IrO2(110) surface in Pa-3, 6.9 Å thick by vdW-DF2 -> density of states within about 0.2 eV of the Fermi energy 0.627 states/eV per atom
AgCu2Sn2(100) surface in C2/m, 7.7 Å thick by DFT (PBEsol) (remark: doubtful) -> density of states within about 0.2 eV of the Fermi energy 0.319 states/eV per atom
dhcp Pd(0001) surface in P63/mmc, 15.8 Å thick by DFT (PBEsol) -> density of states within about 0.2 eV of the Fermi energy 2.234 states/eV per atom
bcc W by WC -> density of states within about 0.2 eV of the Fermi energy 0.467 states/eV per atom, ⟨v_F⟩ 8.279 10⁵ m/s
VSn2PtS8 in P2, atomically thin sheet, 2L by vdW-DF2 (remark: doubtful: the cells may differ in a second way, such as a distortion that only some of them made, so their differences needn't come from the stated change) -> density of states within about 0.2 eV of the Fermi energy 0.174 states/eV per atom
HfZrZn, thin (110)-oriented layer, ≈9 Å thick, Zn → Cd substitution at the outermost Zn sites by DFT (PBEsol) -> density of states within about 0.2 eV of the Fermi energy 0.934 states/eV per atom
LaI2 in I4/mmm, atomically thin sheet, 1 monolayer by r²SCAN+rVV10 -> density of states within about 0.2 eV of the Fermi energy 0.353 states/eV per atom
TaMo2SbN2(110) surface in P4mm, 8.7 Å thick by DFT (PBEsol) -> density of states within about 0.2 eV of the Fermi energy 0.462 states/eV per atom
Ni3Sn2Sb2(001) surface in C2/m, 10.2 Å thick by DFT (LDA) -> density of states within about 0.2 eV of the Fermi energy 0.469 states/eV per atom
ordered Ta0.5Nb0.5As0.5P0.5(100) surface in Imm2, 10.1 Å thick by PW91 -> density of states within about 0.2 eV of the Fermi energy 0.565 states/eV per atom
LaRu2As2 in I4/mmm by DFT (PBE) -> density of states within about 0.2 eV of the Fermi energy 0.496 states/eV per atom
TaW2(001) surface in Fmmm, 6.7 Å thick by DFT (PBEsol) -> density of states within about 0.2 eV of the Fermi energy 0.923 states/eV per atom
Ni2B in I4/mcm by DFT (LDA) -> density of states within about 0.2 eV of the Fermi energy 0.627 states/eV per atom
FeSb2(001) surface in Pnnm, 4.7 Å thick by PW91 (remark: doubtful) -> density of states within about 0.2 eV of the Fermi energy 1.170 states/eV per atom
BaPtSi3 in I4mm by DFT (PBE) -> density of states within about 0.2 eV of the Fermi energy 0.331 states/eV per atom
AlSb, (100) film, about 14 Å thick, with Bi for the outermost Sb by DFT (PBE) -> density of states within about 0.2 eV of the Fermi energy 0.444 states/eV per atom